According to r²SCAN, SnGe4SeTe4 (Cm) has a V/N of 28.1 Å³ per atom.